Computed values

α-cristobalite SiO2(101) with 4.9 Si-CH3 per nm², surface Si atom (bonded to 3 O, and to F of the adsorbate; 2.3 Å below the adsorbate-free surface's top heavy atom) beside reacted NF3 (split into CH3F2N (with CH3 from the slab, with no bond to the surface) and F (on Si)), coverage 0.61 per nm² / r2SCAN ΔSCF on r2SCAN+rVV10 geometries (remark: its lab check passed, but had no case like this; other products may be lower) / Si 2p3/2 core-level binding energy (CLBE, from the surface's pre-adsorption vacuum level, aligned to one measured peak): 108.12 eV / ΔEB(Si 2p3/2) relative to the substrate line: 0.66 eV / Si 2p3/2 initial-state shift vs. the substrate line: 0.40 eV / final-state (screening) contribution to the Si 2p3/2 binding energy shift from the substrate line: 0.26 eV
dimerized Si(100) (2×1) fully covered by OH/H pairs, one per dimer, with the OH groups in line along one side of the row, surface Si atom (bonded to O and 2 Si, and to O of the adsorbate; 1.4 Å below the adsorbate-free surface's top heavy atom) beside reacted butanal (inserted into a surface Si-Si bond), coverage 0.85 per nm² / r2SCAN ΔSCF on r2SCAN+rVV10 geometries (remark: other products may be lower) / Si 2p3/2 core-level binding energy (CLBE, from the surface's pre-adsorption vacuum level, aligned to one measured peak): 105.19 eV / ΔEB(Si 2p3/2) relative to the substrate line: 1.62 eV / Si 2p3/2 initial-state shift vs. the substrate line: 0.86 eV / final-state (screening) contribution to the Si 2p3/2 binding energy shift from the substrate line: 0.76 eV